Computed values

tetragonal ordered Sr0.5Ca0.5O (I41/amd) was studied in PBEsol, where its static dielectric constant ε0 equals 23.7.